## beta-Ga<sub>2</sub>O<sub>3</sub> (space group C2/m, no. 12), nitrogen substitutional on oxygen (N<sub>O</sub>), on the O site with 4 Ga neighbours at a mean 2.01 Å, net spin 1 μB at charge 0 and 0 μB at charge -1, in a metastable form at charge 0
DD-r2SCAN results
remark: the host also self-traps holes; from an extrapolated curve; such barriers missed their lab check, and real ones can be far lower
classical barrier for hole capture at charge state -1 (configuration-coordinate diagram): 0.46 eV

## amorphous indium gallium oxide with an atomic In:Ga ratio of 3:1, O atom (of a hydroxyl; neighbours Ga at 1.91 Å (which has 4 O), In at 2.22 Å (6 O), In at 2.27 Å (6 O); H at 0.994 Å; 0.99 Å from the defect) at interstitial H (charge +1; as a hydroxyl; nearest metals Ga at 2.3 Å, In at 2.6 Å, In at 2.8 Å, In at 3.0 Å and In at 3.0 Å), 1 eV broadening, energy scale calibrated to ZnO's measured peak
r2SCAN with half a core hole results
remark: not checked against measurements; a learned potential made the glass
O K-edge XANES peak cross-section (only peak): 1.71 Mb

## amorphous InGaZnO<sub>4</sub> with a low mass density of 5.24 g cm⁻³, In atom (bonded to 5 O; to 6 O without the defect; 3.81 Å from the defect) at interstitial H (charge -1; as H on metal; nearest metals Ga at 1.6 Å, Zn at 2.4 Å, Zn at 2.4 Å, Zn at 2.8 Å and In at 3.0 Å)
LAK on r2SCAN geometries results
remark: such values missed their lab check, which had only other elements; a learned potential made the glass; usually not the lowest form at this charge
¹¹⁵In nuclear quadrupole coupling constant (C_Q): 154 MHz

## splitting of surface-bound cyclo[C(CCH)CCHCHCHCH] into the adsorbed fragments cyclo[C(C)CCHCHCHCH] and CH on molybdenum (110)
RPBE//rev-vdW-DF2 results
E<sub>a</sub> from the adsorbed reactant: 1.15 eV

## gaseous SeHBr, name: bromohydridoselenium
ωB97M-V without VV10//ωB97X-D3(BJ) results
remark: not checked against measurements
orientationally averaged static electronic polarizability: 7.69 Å3

## gaseous CHCl2Br, name: bromodichloromethane
PBE0-D3(BJ)//ωB97X-D3(BJ) results
ionisation energy (vertical): 10.57 eV
adiabatic IP: 10.36 eV

## amorphous Al<sub>2</sub>O<sub>3</sub> layer between (001)-oriented TiN electrodes with an additional 5.2 oxygen atoms per square nanometre, added N atom (bonded to 1 N at 1.35 Å, 1 Al at 1.88 Å and 2 Ti at 1.96 to 2.05 Å; 1.0 Å outside the electrode's outer plane) at interstitial N (1.0 Å outside the electrode's outer plane) in a stack
r2SCAN ΔSCF results
remark: atoms' shifts narrowly missed their lab check; one small model of the interface; the stack has a lower, rebuilt form; includes a wider rearrangement of the stack; atoms move off their sites
binding energy of the nitrogen 1s core level from the Fermi energy, calibrated using one experimental line: 397.50 eV
N 1s core-level shift relative to the mean binding energy inside the defect-free electrode: 0.21 eV

## the aqueous cleavage of the Si-N bond of SiF-NH at a corner of the cage Si4(NH)6, whose other corners bear H (a cluster model of silicon nitride) by HF2⁻, 3 further explicit waters, etchant at 1 mol/L, associative path
ωB97M-V/SMD//B3LYP-D4 results
remark: this method missed its lab check; ωB97M-V's Si-N barriers are far below those from measured etch rates
Gibbs energy of activation at 25 °C taken as the largest increase from the reactants or any preceding minimum: 36.0 kJ/mol
per-bond log10 TST rate (rate in s⁻¹) for 1 M etchant at T = 25 °C: 6.5
log_10 of the per-bond second-order Eyring rate constant (M⁻¹ s⁻¹) at 25 °C in the dilute limit: 6.5

## one Ga atom on free-standing pristine monolayer 1T-PtSe2, at its deepest site
r2SCAN+rVV10 results
out-of-plane distance from the centre plane of the sheet: 0.84 angstrom
net Bader charge of Ga: 1.06 e
Hirshfeld atomic spin moment, Ga: 0.01 μ_B
total magnetisation: 1 μ_B
minimum Ga–Pt distance: 2.39 angstrom
minimum Ga–Se distance: 2.41 angstrom

## one Au atom on a free-standing pristine HfSe<sub>2</sub> monolayer with the octahedral 1T structure, where it lands
r2SCAN+rVV10 results
remark: the spin state depends on the k-mesh
Hirshfeld atomic spin moment, Au: 0.02 μ_B
total magnetisation: 1 μ_B

## the gas-phase dissociative ionization e⁻ + ZrF4(CO) → ZrF4⁺ + CO + 2 e⁻
B2GP-PLYP-D3(BJ)//ωB97X-D3(BJ) results
remark: not checked against measurements
thermochemical onset at 0 K: 14.35 eV

## CH3OH adsorbed on Al-terminated γ-TiAl(110)
optB88-vdW//rev-vdW-DF2 results
remark: the same calculation in rev-vdW-DF2 missed its lab check on binding energies
harmonic Gibbs free energy of adsorption at 10 Pa and 200 °C: 0.43 eV
harmonic Gibbs free energy of adsorption at 10 Pa and 300 °C: 0.66 eV
harmonic Gibbs free energy of adsorption at 10 Pa and 400 °C: 0.89 eV

## bare Cu(111), isopropoxodimethylaluminium adsorbed on a full inhibitor layer of acetic acid (bound by AcOH → C2H3O2* + ½ H2; 6.7 per nm²), 1.48 nm² cell
r2SCAN+rVV10 results
remark: not checked against measurements; the inhibitors move aside, over an unknown barrier
molecular adsorption energy, E(surface + molecule) − E(surface) − E(molecule): -0.78 eV

## isolated neutral Ni–W diatomic system, lowest electronic state found, spin-unrestricted
scalar-relativistic r2SCAN results
⟨S²⟩ at 0.35 Å: 2.02
⟨S²⟩ at 0.4 Å: 2.03
⟨S²⟩ at 0.45 Å: 2.01
⟨S²⟩ at 0.5 Å: 2.02
⟨S²⟩ at 0.6 Å: 6.01
⟨S²⟩ at 0.7 Å: 6.02

## gas-phase conversion of ScBr<sub>3</sub> to Sc(SiH<sub>3</sub>)Br<sub>2</sub> via silylation by Si<sub>2</sub>H<sub>6</sub> with release of SiH<sub>3</sub>Br
ωB97X-D3(BJ) results
ΔS of reaction at 1 bar and 298 K: 23.6 J/(mol K)
vibrational zero-point term in Δ<sub>r</sub>H: -1.5 kJ/mol

## gaseous Pt(allyl)2⁻, doublet, rearranged, anion of: bis(allyl)platinum
ωB97X-D3(BJ) results
remark: the ion is at best metastable
minimum Pt-C distance: 2.049 angstrom

## wurtzite-structure GaN containing 16.7 at.% magnesium and 16.7 at.% silicon relative to total cations, (0001) film at -2% biaxial strain, one quasi-random Ga32Mg8Si8N48 cell
r2SCAN+rVV10 results
CN_eff(N): 3.7
mean interatomic distance from N to its bonded neighbors: 1.888 angstrom

## LuSi (space group Cmcm), 0.2 at.% excess Si
RPBE + transition-state theory with r2SCAN vibrations results
remark: the same calculation in r2SCAN missed its lab check on diffusion in compounds; a lower path may exist
Arrhenius activation energy of the b-axis net-transport diffusion coefficient (not the tracer one) of Lu at 300 °C: 2.28 eV
log10 D_Lu (cm²/s) at 100 °C, ∥ b, net transport, not tracer: -35.9
log10 D_Lu (cm²/s) at 300 °C, ∥ b, net transport, not tracer: -25.1
log10 D_Lu (cm²/s) at 400 °C, ∥ b, net transport, not tracer: -22.2

## an O vacancy with added 2 H near the interface of orthorhombic Hf0.5Zr0.5O2(100) on amorphous SiO2, 0.7 Å into the orthorhombic Hf0.5Zr0.5O2 from interface 1
r2SCAN results
remark: one site in one model; a metastable level in HSE06; the passivant doesn't stay bonded at the defect; its depth differs with its charge; the same calculation in HSE06 missed its lab check
trap level E<sub>t</sub>(+4/+3) referenced to E<sub>V</sub> of orthorhombic Hf<sub>0.5</sub>Zr<sub>0.5</sub>O<sub>2</sub>: 2.92 eV
trap level E<sub>t</sub>(+3/+2) referenced to E<sub>V</sub> of orthorhombic Hf<sub>0.5</sub>Zr<sub>0.5</sub>O<sub>2</sub>: 0.78 eV

## Al/Ge(100)-p(2×2) (single adatom, clean surface with buckled dimers), unreacted with the surface
PBEsol results
remark: the same calculation in r2SCAN+rVV10 missed its lab check
E<sub>b</sub> = E<sub>slab</sub> + E<sub>atom</sub> − E<sub>slab</sub>+atom: 3.00 eV

## α-cristobalite SiO2(101) with 2.4 OSiMe3 and 2.4 OH per nm², C atom (in a molecule with no bond to the surface; bonded to 2 O and C) of intact adsorbed acetic acid, coverage 0.61 per nm²
r2SCAN on r2SCAN+rVV10 geometries results
remark: one of several forms of this termination; at best metastable, as a reacted form is lower; less sure, as electrons probably drifted into a level that the hole pulls down
final-state partial charge on C from Bader analysis, including the charge of the core hole: 0.50 e
change in adsorbate Bader electron population from the ground state to the core-hole state (overestimates electron transfer): 0.14

## amorphous In-Ga-Zn oxide (In:Ga:Zn = 2:1:1), O atom (bonded to 1 In, 1 Ga and 1 Zn; 4.00 Å from the defect) at interstitial H (charge -1; as a hydroxyl; nearest metals Ga at 2.4 Å, In at 2.5 Å, In at 2.6 Å, Zn at 2.7 Å and In at 3.0 Å)
r2SCAN results
remark: not checked against measurements; a learned potential made the glass; it may ionize in a larger cell; metals trap two of the electrons, and in HSE06 such forms are almost never as stable as charge +1; without the cell's charged background, about 0.2 eV higher per unit of positive charge; with the core hole its sign may differ
O 1s binding energy shift in the initial-state approximation, relative to the O mean in the pristine film: -0.18 eV
O 1s BE shift (initial state only, same atom, defective minus pristine): -0.04 eV

## second transition state in the aqueous cleavage of the Si-Si bond of SiH(GeH3)(SiH3)-SiH3 (a cluster model of SiGe) by HF, 3 further explicit waters, etchant at 1 mol/L, associative path; at this point: Si-Si breaks and H transfer
B3LYP-D4/C-PCM results
interatomic distance r(Si-Si) for the bond to the departing group: 3.341 angstrom
imaginary frequency (absolute value): 337 cm⁻¹

## clean ruthenium (0001) surface, reaction [C4H11O3P]* + Ru(tmm)(CO)3 → [C4H11O3P]Ru(tmm)(CO)2* + CO (Ru(tmm)(CO)3 = tricarbonyl(trimethylenemethane)ruthenium) at a full inhibitor layer of butylphosphonic acid (bound by BuPO3H2 → PC4H10O3* + ½ H2; 5.7 per nm²), less one molecule per cell,, 1.57 nm² cell
r2SCAN+rVV10 results
remark: not checked against measurements; from a constrained structure, not a true saddle; the reference layer relaxed to a lower form
transition-state energy referenced to the reactants at infinite separation: 3.87 eV
activation energy E<sub>a</sub> referenced to the adsorbed state: 4.36 eV

## gaseous NbS⁺, triplet, cation of: niobium monosulfide
B2GP-PLYP-D3(BJ)//ωB97X-D3(BJ) results
remark: the singlet is spin-contaminated, so the true gap is probably about twice this; spin-contaminated
singlet energy relative to the triplet (without ZPE): 0.20 eV

## rock-salt MgO, manganese substitutional on magnesium (Mn<sub>Mg</sub>), neutral, 5 unpaired electrons, 1e20 defects/cm³, 300 K, relaxation-time approximation
HSE06 (partly with r2SCAN force constants) + T-matrix and Boltzmann transport results
remark: the same calculation in r2SCAN missed its lab check; leaves out scattering by the defect's spin or reorientation
vibrational frequency below which modes carry 50% of the phonon heat flux: 6.3 THz
phonon MFP at 50% thermal conductivity accumulation: 31 nm

## monoclinic ordered Hf<sub>0.5</sub>Zr<sub>0.5</sub>O<sub>2</sub> (space group Pc, no. 7), scandium substitutional on hafnium (Sc<sub>Hf</sub>), polar orthorhombic phase, Hf and Zr in alternate (001) planes, charge -1, atom: Hf with 7 O at 2.05 to 2.26 Å, 3.5 Å from the defect
r2SCAN results
ground-state Bader charge of Hf: 2.65 e
defect-induced change in the Bader charge on hafnium: -0.01 e

## oxygen-vacancy–hydrogen complex near the interface of an amorphous HfO<sub>2</sub> film on amorphous InGaZn<sub>4</sub>O<sub>7</sub>, 1.0 Å into the amorphous HfO2 from interface 1
r2SCAN results
remark: one site in one model; the defect moves or rebonds away from this site; a lower structure may be missing; the passivant doesn't stay bonded at the defect; includes a wider rearrangement of the stack; its depth differs with its charge; not checked against measurements
passivation reaction energy referenced to H<sub>2</sub> molecules, with the Fermi level at mid-gap of amorphous InGaZn<sub>4</sub>O<sub>7</sub> (negative = exothermic): -1.23 eV

## a-In–Ga–Zn–O with cation ratio In:Ga:Zn = 2:1:2, O atom (bonded to 1 In, 1 Ga and 2 Zn; to 1 Ga and 2 Zn without the defect; 2.64 Å from the defect) at interstitial H (charge -1; as H on metal; nearest metals Zn at 1.8 Å, In at 1.8 Å, Zn at 3.0 Å, Ga at 3.0 Å and In at 3.0 Å)
r2SCAN results
remark: not checked against measurements; a learned potential made the glass; usually not the lowest form at this charge; includes a lasting rearrangement of the glass; without the cell's charged background, about 0.2 eV higher per unit of positive charge; with the core hole its sign may differ
O 1s binding energy shift in the initial-state approximation, relative to the O mean in the pristine film: -0.21 eV
O 1s BE shift (initial state only, same atom, defective minus pristine): 0.18 eV

## H/Si(001)-(2×1) with rebonded SB-type steps, reaction SiH4(g) + H* → SiH3* + H2(g) (exchange with a surface group; the molecule's Si atom gives one of its own H atoms to the leaving group, and takes the surface's) at a surface Si atom that is rebonded to a step, 4.73 nm² cell
HSE06-D3(BJ)//r2SCAN+rVV10 results
remark: not checked against measurements
E<sub>a</sub> (relative to the adsorbed state): 2.28 eV
apparent barrier referenced to separated reactants: 2.00 eV
E<sub>a</sub>,rev (from adsorbed products): 2.34 eV
E<sub>a</sub>,overall incl. desorption (largest energy increase from any state to a later one): 2.28 eV

## Al<sub>2</sub>O<sub>3</sub> (amorphous, 7.2 surface OH per nm²), intact adsorbed SiMe3F, coverage 0.90 per nm²
r2SCAN on r2SCAN+rVV10 geometries results
remark: one small patch, and a learned potential made the glass; the surface is metastable, as it has a lower form
adsorbate-induced VL shift vs. the surface before adsorption: -0.72 eV

## wurtzite Al0.75Sc0.25N with Y on 16.7% of the cation sites, (0001) film at -3% biaxial strain, one quasi-random Al28Sc12Y8N48 cell, uniform polarization reversal through the layered hexagonal structure
r2SCAN+rVV10 results
remark: not checked against measurements
polarization reversal barrier: 422.1 meV per formula unit
energy of the switched state relative to the initial state, with the dopant sites unchanged: -3.0 meV per formula unit